Computed values

Task: estimate the r2SCAN result for MgAl2SiO6 (P-1).
Answer: volume 10 Å³/atom

Q: What does r2SCAN+rVV10 give for triclinic ZnCO3·5H2O (P-1, no. 2)?
A: The volume is 8 Å³/atom.

Q: What does r2SCAN+rVV10 give for GeSeS3 (R-3m)?
A: The volume is 25 Å³/atom.

Q: What does r2SCAN+rVV10 give for tetragonal SnSe3 (tin selenide) (I4/mmm, no. 139)?
A: The volume is 24 Å³/atom.

Task: estimate the r2SCAN+rVV10 result for Ta3SiBi2 (P-1) (no spin).
Answer: volume 22 Å³/atom

Q: What does r2SCAN+rVV10 give for monoclinic Au2ZrAsP (P2_1/m, no. 11)?
A: The volume is 18 Å³/atom.

Q: What does r2SCAN+U give for trigonal RhScFeMnO6 (P3m1, no. 156)?
A: The volume is 11 Å³/atom.

Task: estimate the r2SCAN result for cubic W4Si3 (tungsten silicide) (I-43d, no. 220).
Answer: volume 15 Å³/atom

Q: What does r2SCAN give for rhombohedral Si8C7ONH (R3m, no. 160)?
A: The volume is 10 Å³/atom.

Task: estimate the r2SCAN result for orthorhombic Sr2LaO3 (strontium lanthanum oxide) (Pnma, no. 62).
Answer: volume 21 Å³/atom

Task: estimate the r2SCAN+rVV10 result for monoclinic AlMoO7P (P2_1/c, no. 14).
Answer: volume 12 Å³/atom

Task: estimate the r2SCAN result for orthorhombic Na4MoO4 (sodium molybdenum oxide) (Cmcm, no. 63).
Answer: volume 14 Å³/atom

Q: What does r2SCAN give for DyFe6Ga6 (Immm)?
A: The volume is 14 Å³/atom.

Task: estimate the r2SCAN+rVV10 result for monoclinic Y2FeS5 (yttrium iron sulfide) (P2_1, no. 4).
Answer: volume 19 Å³/atom

Task: estimate the r2SCAN result for Pd8Si (Cmmm).
Answer: volume 15 Å³/atom

Q: What does PBEsol give for Li2VMo3N6 (Cm)?
A: The volume is 9 Å³/atom.